Q: What does r2SCAN+rVV10 give for a surface Zr atom (bonded to 6 O, and to S of the adsorbate; 1.1 Å below the adsorbate-free surface's top heavy atom) beside reacted EtSH (split into C2H5S (on Zr) and H (on O)) on bare monoclinic-phase ZrO2 (001) substrate (0.93 nm⁻² coverage) (remark: the surface is metastable, as it has a lower form; other products may be lower)?
A: The shortest Zr–O bond is 2.04 Å, the distance from Zr to its farthest bonded O neighbor is 2.44 Å and the Zr–S bond length to the adsorbate is 2.71 Å.